Q: What does MACE-MPA-0 (machine-learned potential) give for Sc3PSe2 (C2/c, monoclinic)?
A: The volume per atom is 19.9 Å³ per atom.

Q: What does r2SCAN+D3(BJ) give for NbMoS4 (R3m)?
A: The near-Fermi-level density of states (DOS, window half-width ≈ 0.2 eV) is 0.439 states/eV per atom.

Q: What does DFT (PBEsol) give for Sr2B2O5 (Immm)?
A: The electron effective mass is 0.55 mₑ.

Task: estimate the HSE06+D3 result for C4H9PO4Se (Pc).
Answer: minimum distance from C to its nearest neighbors 1.089 angstrom and largest C–ligand distance in the first coordination shell 1.312 angstrom

Q: What does SCAN+rVV10 give for PbGeBr4 (C2/m, monoclinic)?
A: The electron effective mass is 0.38 mₑ.

Task: estimate the DFT (PBEsol) result for ZnO (P3m1, trigonal) (uniaxial strain ∥ [11-20]: +2.4%, transverse dimensions constant).
Answer: electron effective mass 0.11 mₑ
Experiment gives unstrained ZnO (hexagonal (C6v), P63mc) an electron mass of 0.28 m_e (single crystal).

Task: estimate the hybrid DFT (HSE06) result for HfYNO2 (I2_12_12_1, orthorhombic) (at 5 GPa).
Answer: unit-cell edge length a 5.591 angstrom, lattice constant b 5.688 angstrom, unit cell dimension c 7.921 angstrom, calculated density 8.264 g/cm3, average nearest-neighbour interatomic distance 2.110 angstrom and minimum distance from Y to its nearest neighbors 2.241 angstrom

Q: What does SevenNet-l3i5 (machine-learned potential) give for PbSr3H2 (Cmcm, orthorhombic) (remark: doubtful: it relaxed to a cell whose proportions differ from the given one's by over 8%)?
A: The G_H is 15.07 GPa, the polycrystalline Young's modulus (Hill) is 39.23 GPa, the Poisson's ratio ν_H in the Hill approximation is 0.301, the v_L (polycrystal) is 3.284 km s⁻¹, the S-wave velocity of the polycrystalline material is 1.751 km s⁻¹ and the elastic Debye temperature θ_D is 195.2 K.